First-principles data

| Crystal | Symmetry | Case | Method | Remark | Result |
|---|---|---|---|---|---|
| 3C-silicon carbide | - | Nᵢ defect, in the most stable geometry along its diffusion pathway | PBEsol | not checked against measurements | relaxation volume (charge +1, Fermi level at the valence band top) 10.5 Å³; relaxation volume (charge +1, Fermi level at the conduction band bottom) 9.8 Å³ |
| diamond cubic silicon | Fd3̄m | Y_{Si} defect, most stable configuration of each charge state | DD-r²SCAN | - | relaxation volume (charge -1, Fermi level at the valence band top) 9.7 Å³; relaxation volume (charge -1, Fermi level at the conduction band bottom) 12.5 Å³; slope of the formation energy with tensile biaxial strain in the (001) plane (charge -1, Fermi level at the valence band top) -76 meV/%; slope of the formation energy with tensile strain under uniaxial stress along [110] (charge -1, Fermi level at the valence band top, minimum over orientations) -43 meV/%; slope of the formation energy with tensile strain under uniaxial stress along [110] (charge -1, Fermi level at the valence band top, maximum over orientations) -28 meV/% |